DFT results

## AlB$_2$P$_3$ (space group P3m1, No. 156), neutral aluminum-on-phosphorus antisite (site 4 of 6), 36-atom supercell
DFT (r2SCAN) results
remark: doubtful: the result may have an error that comes from the set-up or the analysis
mean radial displacement of the defect's first coordination shell (positive outward): 0.159 Å

## CdPSe$_2$S (space group C2/m, No. 12), sheet, 2 ML
TM results
CBM depth below vacuum: 4.08 eV

## LuScO3 (space group Pnma), (001) surface, 10.6 Å film
hybrid DFT (HSE06) results
CBM depth below vacuum: 1.82 eV

## rhombohedral Al$_4$C$_3$ (space group R-3m, No. 166), sulfur on the carbon site (6-fold site), 1/21 substitution
DFT (r2SCAN) results
lattice constant a: 3.372 Å
lattice constant c: 25.03 Å
average distance from the dopant site to its 6 nearest neighbors: 2.497 Å
ΔV$_{atom}$/V$_{atom}$: 2.435 %

## CrTi2ZrN4 (space group R3m), (11-20) surface, 6.1 Å film
HISS results
remark: doubtful: the result may have an error that comes from the set-up or the analysis
maximum spin magnetic moment on a single atom: 2.848 μB

## Bi₂TeSeS (space group #12)
Hartree-Fock results
computed VBM–CBM gap: 5.41 eV

## Sn$_2$Ge$_3$Se$_2$Te$_3$ (space group R3m, No. 160)
rMS-RPBEl results
remark: doubtful: it includes the strain energy of another functional's geometry
formation enthalpy: -0.15 eV per atom

## CoAg$_4$Al$_3$ (space group Pmm2, No. 25), palladium on the cobalt site, 1/4 substitution
DFT (r2SCAN) results
remark: doubtful: it relaxed to a cell whose proportions differ from the given one's by over 8%
density of states within about 0.4 eV of the Fermi energy: 0.387 states/eV per atom

## CaFeB (space group P4/nmm, No. 129), neutral calcium interstitial, 24-atom supercell
hybrid DFT (HSE06) results
density of states within about 0.4 eV of the Fermi energy: 0.338 states/eV per atom
spin polarization near E$_F$: 0.53 %
net magnetic moment of the simulation cell (spin only): 9.159 μB
maximum spin magnetic moment on a single atom: 1.435 μB

## Cd2SePo (space group I-42d)
DFT (r2SCAN) results
second-order elastic constant C$_{33}$: 52.58 GPa
second-order elastic constant C$_{44}$: 19.39 GPa
polycrystalline Poisson's ratio ν (Hill average): 0.359
longitudinal wave velocity of the polycrystalline aggregate: 3.066 km/s
isotropic aggregate V$_S$: 1.437 km/s
Debye temperature from elastic wave velocities: 149.7 K

## RbBrF6 (space group R-3m), (11-20) surface, 7.8 Å film
DFT (LDA) results
CBM depth below vacuum: 4.44 eV

## K2NiF4-type Ca$_2$SiO$_4$ (space group I4/mmm, No. 139), silver on the calcium site, 1/10 substitution
rSCAN results
computed largest spacing between adjacent energy levels near the Fermi level: 4.502 eV
computed E$_{LUMO}$ − E$_{HOMO}$: 0.000 eV

## In$_4$AsSb$_3$ (space group C2/m, No. 12)
PET-OMat-S (machine-learned potential) results
formation enthalpy: 0.02 eV per atom

## KBaSb(110) slab (space group F-43m, No. 216), 14.4 Å thick film
LAK results
VBM depth below vacuum: 3.16 eV

## triclinic RhBi$_2$, neutral oxygen in an interstitial position, 24-atom supercell
optB88-vdW results
density of states within about 0.4 eV of the Fermi energy: 0.420 states/eV per atom

## Fe$_5$Al$_3$ (space group Cmmm, No. 65)
hybrid DFT (HSE06) results
density of states within about 0.4 eV of the Fermi energy: 0.337 states/eV per atom
spin polarization near E$_F$: -28.50 %
maximum spin magnetic moment on a single atom: 2.916 μB